{"formula": "Ir2FeMg", "sg": "#225", "xc": "GGA-PBEsol", "remark": "without LO-TO splitting", "top zone-centre optical mode [cm⁻¹]": 361}
{"formula": "NbNiO4", "sg": "#109", "xc": "GGA-PBEsol", "mean atomic volume [Å^3/atom]": 10.4}
{"formula": "Sn2Hf3S2Se8", "sg": "#164", "case": "Pb-for-Sn substitution (PbSn), 1 out of 6", "xc": "r²SCAN", "remark": "doubtful", "calculated largest eigenvalue gap in the neighborhood of the Fermi level [eV]": 0.219}
{"formula": "ZrHf5B3N2", "sg": "#1", "xc": "GGA-PBEsol", "E_form [eV per atom]": -1.06}
{"formula": "ZnHgS2", "sg": "#122", "xc": "GGA-PBEsol", "E_form [eV per atom]": -0.49}
{"formula": "Co12Mo2WTa", "sg": "#187", "xc": "GGA-PBEsol", "D(E) averaged from about 0.4 eV below to about 0.4 eV above E_F [states/eV per atom]": 0.899, "spin polarization near the Fermi level [%]": -1.99, "maximum spin magnetic moment on a single atom [Bohr magnetons]": 0.226}
{"formula": "Al2AgCo2", "sg": "#160", "case": "neutral antisite Co on the Ag sublattice (CoAg), cell size N_atoms = 35", "xc": "BLYP", "D(E) averaged from about 0.4 eV below to about 0.4 eV above E_F [states/eV per atom]": 0.938, "spin polarization near the Fermi level [%]": -43.60, "total spin magnetic moment of the cell [Bohr magnetons]": 13.43, "maximum spin magnetic moment on a single atom [Bohr magnetons]": 1.400}
{"formula": "LaGdO2", "sg": "#166", "xc": "HSE", "maximum spin magnetic moment on a single atom [Bohr magnetons]": 6.875}
{"formula": "HgNaPS4", "sg": "#82", "case": "(100) slab, d_slab = 15.9 Å", "xc": "GGA-PBEsol", "remark": "doubtful: the cells may differ in a second way, such as a distortion that only some of them made, so their differences needn't come from the stated change", "EA [eV]": 3.32}
{"formula": "CaW2B6", "sg": "Immm", "case": "Al substituting for B (8-fold site), 1 in 18", "xc": "r2SCAN+SOC", "D(E) averaged from about 0.4 eV below to about 0.4 eV above E_F [states/eV per atom]": 0.282}
{"formula": "BaSiGe", "sg": "#198", "xc": "GGA-PBEsol", "alloy formation enthalpy from the P4332 parent compounds BaSi2 and BaGe2 [meV/atom]": 14.90}
{"formula": "Sn3VS4Se4", "sg": "#10", "case": "Bi-for-S substitution (Bi(S)) (next to 3 Sn), 1 out of 8", "xc": "r²SCAN", "D(E) averaged from about 0.4 eV below to about 0.4 eV above E_F [states/eV per atom]": 0.216, "spin polarization near the Fermi level [%]": 47.70, "total spin magnetic moment of the cell [Bohr magnetons]": 3.074, "maximum spin magnetic moment on a single atom [Bohr magnetons]": 1.675}